At the DFT-LDA level, MgB2ZrO6 [R-3] shows a hole mass (harmonic mean over directions) of 1.970 m_e.
According to HSE, orthorhombic Hf<sub>2</sub>GeO<sub>6</sub> [Immm, #71] has a theoretical smallest direct gap of 2.567 eV.
At the GGA-PBE level, InGa6AlN8 [P-42m] shows a lattice constant a of 4.595 Å, a lattice constant c of 9.172 Å, a density of 5.764 g/cm³ and a mean distance to the nearest neighbour of 1.964 Å.
At the HSE06@PBE level, cubic SnRb<sub>2</sub>Br<sub>6</sub> (+1% biaxial strain in (110), no Poisson relaxation) shows a theoretical band gap of 2.35 eV.
At the r²SCAN level, trigonal Al<sub>2</sub>InP<sub>3</sub> [P3m1, #156] shows an electron effective mass of 0.35 electron masses.
According to PBE0, tetragonal Ga<sub>3</sub>Fe [P4<sub>2</sub>/mnm, #136] ((001) in-plane biaxial strain of +1.2%) has a theoretical smallest direct gap of 2.032 eV.
At the PET-OMat-S (machine-learned potential) level, hexagonal MoMnC<sub>2</sub> [P6<sub>3</sub>/mmc, #194] (at 3 GPa) shows a volume of 9.3 Å³ per atom.
At the PET-OMAD-S (machine-learned potential) level, trigonal NbTaTiN<sub>3</sub> [P3m1, #156] shows a lowest optical phonon at the zone centre (negative if imaginary) of 113.9 cm⁻¹.
At the SevenNet-0 (machine-learned potential) level, rhombohedral TaTiC<sub>2</sub> [R3m, #160] shows a formation energy of -0.22 eV per atom.
At the PET-MAD-S 1.6 (machine-learned potential) level, rhombohedral Pb<sub>5</sub>C<sub>4</sub>Ge [R3m, #160] shows an elastic constant C44 of 24.08 GPa.
At the MACE-MPA-0 (machine-learned potential) level, trigonal Hg<sub>6</sub>S<sub>4</sub>SeTe [P3m1, #156] (remark: without LO-TO splitting) shows a highest zone-center phonon of 248 cm⁻¹.
According to PET-MAD-S 1.6 (machine-learned potential), Al7N4P3 [R3m] has a lowest optical phonon at the zone centre (negative if imaginary) of 63.43 cm⁻¹.
According to GGA-PBEsol, cubic GaZnAu [F-43m, #216] has a lowest optical phonon at the zone centre (negative if imaginary) of 143.3 cm⁻¹.
At the PBE+D3(BJ)+SOC level, orthorhombic SnO [Pmn2<sub>1</sub>, #31] ((010) in-plane biaxial strain of +1%) (remark: doubtful: it relaxed to a cell whose proportions differ from the given one's by over 8%) shows a theoretical smallest direct gap of 1.545 eV. In experiments on unstrained SnO (P4/nmm), the smallest direct gap is 2.27 eV.
At the r²SCAN level, tetragonal Hg<sub>4</sub>S<sub>3</sub>Te [I-42m, #121] shows a volume of 28.3 Å³ per atom.
At the PET-OMat-S+D3(BJ) (machine-learned potential) level, orthorhombic AlAuSSe [Pmm2, #25] shows a volume of 20.7 Å³ per atom.
At the PBE+U level, orthorhombic Zn<sub>4</sub>Pd<sub>4</sub>LaEu<sub>2</sub> [Immm, #71] shows a volume of 20.9 Å³ per atom.
At the rVV10 level, trigonal Ge<sub>2</sub>SbScTe<sub>5</sub> [P3m1, #156] shows a density of 5.747 g/cm³, a mean distance to the nearest neighbour of 2.964 Å, a lattice constant a of 4.285 Å, a lattice constant c of 17.26 Å and a mean distance from the Sc site to its 6 nearest neighbours of 2.982 Å.
At the PBE+D3(BJ) level, Hf4S2Se3Te3 [P3m1] (+2% uniaxial strain along [1-100], other dimensions held) shows a mean distance to the nearest neighbour of 2.676 Å, a shortest distance from Hf to its first shell of neighbours of 2.532 Å and a longest distance from Hf to its first shell of neighbours of 2.890 Å.
According to GGA-PBEsol, tetragonal GaInCdSe<sub>4</sub> [I-4, #82] has a theoretical smallest direct gap of 1.040 eV.
According to PET-OMat-S (machine-learned potential), CoCu2Al [R-3m] has a lowest optical phonon at the zone centre (negative if imaginary) of 88.24 cm⁻¹.
At the MACE-MPA-0 (machine-learned potential) level, NbZr2O6 [Immm] (at 4 GPa) shows a volume of 10.9 Å³ per atom.
According to GGA-PBE, Ta3Nb4P7 [C2/m] has a volume of 16.2 Å³ per atom.
At the MACE-MPA-0 (machine-learned potential) level, tetragonal Ru<sub>3</sub>NbTa<sub>2</sub> [P4/mmm, #123] shows a formation energy of -0.29 eV per atom.